Calculations on ScGaN2 (space group R-3m, #166) (+0.5% biaxial strain in the (0001) plane) with PBEsol yield an a of 3.121 angstrom, a unit-cell edge length c of 14.72 angstrom, a ρ of 5.727 g cm⁻³, an average nearest-neighbour interatomic distance of 2.167 angstrom, a shortest bond length from Sc to its first coordination sphere of 2.204 angstrom and a longest Sc–neighbour distance in the first coordination sphere of 2.204 angstrom.

With PBEsol, we obtain for Ga4PAs3 (space group Pc, #7) (+3% biaxial strain in the (010) plane) a longest As–neighbour distance in the first coordination sphere of 2.516 angstrom and an out-of-plane strain ε_⊥ for the (010) orientation of -1.408 %.

With PBE, we obtain for a nanosheet of W3S5Se (+1.5% uniaxial strain along a shortest lattice vector) a direction-averaged hole mass m_h (harmonic mean) of 2.207 m0.

With PET-OMAD-S (machine-learned potential), we obtain for In5As2Sb3 (space group R3m, #160) a lowest optical-branch frequency at the BZ center (negative for an imaginary mode) of 26.58 cm^-1.